Simulation summary

compound; theory; remark; result
OSiO* on Ru(0001); optB88-vdW//rev-vdW-DF2; the same calculation in rev-vdW-DF2 missed its lab check; reaction energy to form it from the gases H2O, SiH4 and H2 -1.99 eV
CH2C(O)CHC* on Mo(110); r2SCAN+rVV10//rev-vdW-DF2; the same calculation in rev-vdW-DF2 missed its lab check; reaction energy to form it from the gases CH4, H2O and H2 2.77 eV